{"formula": "ordered Cd0.5Hg0.5ClBr", "sg": "P2_1/m, #11", "xc": "PET-OMat-S+D3(BJ) (machine-learned potential)", "lowest ω_opt(Γ) (< 0 if imaginary) [cm^-1]": 13.81}
{"formula": "SiTi", "sg": "Fm-3m, #225", "case": "-1.5% biaxial strain in the (001) plane", "xc": "PBEsol", "lowest ω_opt(Γ) (< 0 if imaginary) [cm^-1]": 400.1}
{"formula": "NbRuNiSi2", "sg": "I-4m2, #119", "xc": "PET-OMat-S (machine-learned potential)", "lowest ω_opt(Γ) (< 0 if imaginary) [cm^-1]": 99.71}
{"formula": "ordered Sn0.5Ge0.5O2", "sg": "Cmmm, #65", "case": "+0.75% shear strain between [100] and [001]", "xc": "MACE-MPA-0 (machine-learned potential)", "lowest ω_opt(Γ) (< 0 if imaginary) [cm^-1]": 123.5}
{"formula": "ordered AgTa0.5Nb0.5O3", "sg": "Amm2, #38", "xc": "SevenNet-0 (machine-learned potential)", "lowest ω_opt(Γ) (< 0 if imaginary) [cm^-1]": 43.12}
{"formula": "CdHg2STe2", "sg": "P3m1, #156", "xc": "r2SCAN", "lowest ω_opt(Γ) (< 0 if imaginary) [cm^-1]": 15.01}
{"formula": "In2GaAl3Sb3As3", "sg": "Cm", "xc": "SevenNet-l3i5 (machine-learned potential)", "lowest ω_opt(Γ) (< 0 if imaginary) [cm^-1]": 50.51}
{"formula": "HfTaNbN3", "sg": "I4mm, #107", "xc": "PET-OMat-S (machine-learned potential)", "lowest ω_opt(Γ) (< 0 if imaginary) [cm^-1]": 65.37}